{"formula": "H4FeMnO4", "sg": "P2/m", "case": "Cu substituting for Mn, 1 in 4", "xc": "rVV10", "remark": "not the ground state", "lattice constant a [Å]": 4.583, "unit-cell edge length b [Å]": 3.278, "cell length c [Å]": 5.784, "average bond length at the dopant site (6 nearest neighbors) [Å]": 2.234, "atomic volume change ΔΩ/Ω0 [%]": -0.938}
{"formula": "rhombohedral ordered AlP₀.₆As₀.₄ (112̄0) surface", "sg": "R3m, no. 160", "case": "5.9 Å slab", "xc": "DFT-LDA", "electron affinity [eV]": 5.20}
{"formula": "rhombohedral lead cadmium telluride (PbCdTe₂)", "sg": "R3̄m, no. 166", "xc": "MACE-MPA-0 (machine-learned potential)", "bulk modulus B [GPa]": 42}
{"formula": "Mg3Zn2O5", "sg": "I4/mmm", "case": "(110) surface, 8.5 Å film", "xc": "GGA-PBEsol", "electron affinity [eV]": 2.77}
{"formula": "orthorhombic ordered Ga₀.₂₅Al₀.₇₅P₀.₇₅As₀.₂₅", "sg": "Pmm2, no. 25", "case": "neutral V_Al defect (site 3 of 3), simulation box of 32 atoms", "xc": "DFT-LDA", "remark": "doubtful: the cell, or its vacuum, may be too small for this result", "computed widest gap in the density of states around EF [eV]": 1.185, "computed electronic gap between occupied and empty levels [eV]": 0.000}
{"formula": "orthorhombic CsHClF (010) surface", "sg": "Ima2, no. 46", "case": "3.4 Å slab", "xc": "HSE", "computed minimum direct energy gap [eV]": 6.181}
{"formula": "tetragonal Si₂CSn", "sg": "I4̄2d, no. 122", "xc": "DFT-LDA", "cell volume per atom [Å^3/atom]": 16.2}
{"formula": "zinc blende AlAs (110) surface", "sg": "F4̄3m, no. 216", "case": "12.2 Å slab", "xc": "vdW-DF-C09", "remark": "doubtful: it includes the strain energy of another functional's geometry", "specific surface energy [J m-2]": 0.98}
{"formula": "SrCaMg4", "sg": "P63mc", "case": "Cd substituting for Mg (site 2 of 2), 12.5% Cd", "xc": "GGA-PBEsol", "density of electronic states g(E) within roughly 0.4 eV on either side of the Fermi level [states/eV per atom]": 0.714}
{"formula": "anticotunnite Cs₂Se", "case": "neutral V_Cs defect (3-fold site), simulation box of 24 atoms", "xc": "r²SCAN", "net spin magnetic moment per cell [μ_B]": 0.998, "largest local spin magnetic moment μ_spin [μ_B]": 0.081}
{"formula": "monoclinic AlPO₄ (001) surface", "sg": "P2₁, no. 4", "case": "4.5 Å slab", "xc": "HSE06@PBE", "computed minimum direct energy gap [eV]": 7.358}
{"formula": "WSn3S8", "sg": "R-3m", "case": "In substituting for Sn, 16.7% In", "xc": "GGA-PBE", "density of electronic states g(E) within roughly 0.4 eV on either side of the Fermi level [states/eV per atom]": 0.271}
{"formula": "trigonal indium scandium nitride (InSc₂N₃)", "sg": "P3m1, no. 156", "case": "O_N defect (next to 4 Sc), dopant: O, 16.7%", "xc": "TPSS", "remark": "doubtful: the moment doesn't fit the electron count, so bands are partly filled on this k-mesh", "net spin magnetic moment per cell [μ_B]": 0.750, "largest local spin magnetic moment μ_spin [μ_B]": 0.268}
{"formula": "cubic Hf₄C₃N", "sg": "Pm3̄m, no. 221", "xc": "DFT-LDA", "cell volume per atom [Å^3/atom]": 11.8}
{"formula": "Sc2InAl3N6", "sg": "Amm2", "case": "neutral Sc vacancy (site 1 of 2), 24-atom cell, from the pure elements", "xc": "revPBE", "remark": "doubtful: it includes the strain energy of another functional's geometry", "E_f [eV]": 8.30}
{"formula": "Lu2InSbO6", "sg": "R3", "xc": "GGA-PBE", "bulk modulus B [GPa]": 127}
{"formula": "B11 TiAg", "case": "In_Ag defect, dopant: In, 25%", "xc": "GGA-PBEsol", "density of electronic states g(E) within roughly 0.4 eV on either side of the Fermi level [states/eV per atom]": 0.663}
{"formula": "wurtzite AlN (101̄0) surface", "sg": "P6₃mc, no. 186", "case": "8.1 Å slab", "xc": "GGA-PBEsol", "remark": "doubtful: it includes the strain energy of another functional's geometry", "specific surface energy [J m-2]": 2.25}
{"formula": "monoclinic lead tin oxide (Pb₃SnO₄)", "sg": "Pm, no. 6", "case": "freestanding sheet, N = 2 layers", "xc": "SevenNet-l3i5+D3(BJ) (machine-learned potential)", "cleaving energy [J m-2]": 0.45}
{"formula": "monoclinic ordered Si₀.₅Ge₀.₅", "sg": "Pm, no. 6", "case": "In_Si defect (next to 4 Ge), 1/16 substitution", "xc": "GGA-PBE", "substitutional energy [eV]": 0.75}
{"formula": "tetragonal RuRh₂CoAl₄ intermetallic", "sg": "P4mm, no. 99", "case": "(110) face, 10.4 Å slab", "xc": "GGA-PBEsol", "specific surface energy [J m-2]": 2.34}
{"formula": "triclinic ordered In₀.₁₂₅Ga₀.₈₇₅Se", "sg": "P1, no. 1", "case": "neutral V_Ga defect (site 4 of 7), simulation box of 32 atoms", "xc": "PBE+D3(BJ)", "remark": "doubtful", "net spin magnetic moment per cell [μ_B]": 0.333, "largest local spin magnetic moment μ_spin [μ_B]": 0.066}
{"formula": "tetragonal niobium phosphide (NbP)", "sg": "I4₁md, no. 109", "case": "As_P defect, biaxial ε∥ = -2% on (001), doping level 1/18", "xc": "DFT-LDA", "remark": "doubtful: it includes the strain energy of another functional's geometry", "substitutional energy [eV]": 0.81}
{"formula": "trigonal ordered GaSe₀.₇₅S₀.₂₅", "sg": "P3m1, no. 156", "case": "neutral V_S defect, simulation box of 32 atoms", "xc": "HSE06@PBE", "remark": "doubtful", "computed widest gap in the density of states around EF [eV]": 0.705}
{"formula": "GaAlSbBi", "case": "(112̄0) surface slab, about 9 Å thick, orientation given in the ordered crystal's axes, with arsenic in place of the outermost bismuth", "xc": "HSE06@PBE", "ionisation energy [eV]": 4.94}
{"formula": "rhombohedral ordered Ge₀.₅Si₂.₅N₄", "sg": "R3̄m, no. 166", "case": "neutral Nᵢ defect, simulation box of 28 atoms", "xc": "r²SCAN", "computed widest gap in the density of states around EF [eV]": 1.255, "computed electronic gap between occupied and empty levels [eV]": 1.255}
{"formula": "orthorhombic tantalum oxide (Ta₂O₅)", "sg": "Cmmm, no. 65", "case": "(010) face, 13.0 Å slab", "xc": "PBE0@PBE", "ionisation energy [eV]": 7.21}
{"formula": "In3NAs2", "sg": "Imm2", "xc": "PBE+D3(BJ)", "computed E_gap [eV]": 0.00}
{"formula": "monoclinic NiCu₃ intermetallic", "sg": "C2/m, no. 12", "case": "(010) face, 3.8 Å slab", "xc": "EAM (force field)", "specific surface energy [J m-2]": 2.53}
{"formula": "monoclinic ordered W₀.₅Mo₀.₅Si₂", "sg": "C2/m, no. 12", "xc": "WC", "density of electronic states g(E) within roughly 0.2 eV on either side of the Fermi level [states/eV per atom]": 0.090}
{"formula": "monoclinic hafnium tin sulfide (HfSn₃S₈)", "sg": "Cm, no. 8", "case": "Sb_Sn defect (site 3 of 3), 1/6 substitution", "xc": "r²SCAN+D3(BJ)", "lattice constant a [Å]": 24.58, "unit-cell edge length b [Å]": 3.648, "cell length c [Å]": 6.381, "average bond length at the dopant site (6 nearest neighbors) [Å]": 2.608, "atomic volume change ΔΩ/Ω0 [%]": 0.111}
{"formula": "wurtzite CuCl (112̄0) surface", "case": "5.7 Å slab", "xc": "GGA-PBE", "mean nearest-neighbour distance [Å]": 2.241, "film thickness t from the outermost nuclear positions [Å]": 4.382, "minimum interatomic distance [Å]": 2.224}